At the HISS level, a-Al2O3/a-InGa3Zn2O8 interface with a nearby oxygen vacancy (a-Al2O3 side, 5.2 Å from interface 1, site with 4 Al nearest neighbors, Fermi level at the valence band maximum of a-InGa3Zn2O8, O2 molecule reference) (remark: one site in one model; not checked against measurements) shows an E^f (q = +1) of 2.60 eV and an E^f (q = 0) of 6.94 eV.

According to harmonic transition-state theory on optB88-vdW//rev-vdW-DF2, the reaction Mo((CH3)3CN)2Cl2* + Al(CH3)3* → Mo((CH3)3CN)2Cl* + Al(CH3)3Cl* on Mo(110) (remark: the same calculation in rev-vdW-DF2 missed its lab check on barriers; only an estimate, as no saddle converged) has a 200 °C forward rate constant per site at unit coverages, log10(k/s⁻¹) of 2.4, a 300 °C forward rate constant per site at unit coverages, log10(k/s⁻¹) of 4.2 and a 400 °C forward rate constant per site at unit coverages, log10(k/s⁻¹) of 5.4.

At the HSE06 ΔSCF on r2SCAN geometries level, an In atom (neighbours O at 2.11, 2.13, 2.30, 2.32 and 2.33 Å; H at 1.82 Å; nearest metal Zn at 3.03 Å; 1.82 Å from the defect) at an O vacancy holding two H (charge 0; as two H on metals; the missing O was bonded to 4 In; nearest metals In at 1.9 Å, In at 2.2 Å, In at 2.4 Å, In at 2.4 Å and Ga at 3.4 Å) in amorphous indium gallium zinc oxide with an atomic ratio of In:Ga:Zn = 3:1:2 (remark: not checked against measurements; a learned potential made the glass) shows a core-electron binding energy shift ΔCEBE of In 3d from the In mean in the defect-free film of 0.22 eV.

At the transition-state theory with Eckart tunneling on ωB97M-V//ωB97X-D3(BJ) level, the gas-phase reaction HfI4 + Si(OH)(OSiH3)3 → Hf(OH)I3 + SiI(OSiH3)3 (second reactant: a molecular model of a lone silanol; surface modeled: silica) (remark: not checked against measurements; another of the model's groups binds in the highest saddle, which may lie too low) shows a log10 k_HPL at 100 °C (k in cm³/molecule/s) of -20.6, a log10 k_HPL at 200 °C (k in cm³/molecule/s) of -20.0, a log10 k_HPL at 300 °C (k in cm³/molecule/s) of -19.5 and a log10 k_HPL at 400 °C (k in cm³/molecule/s) of -19.2.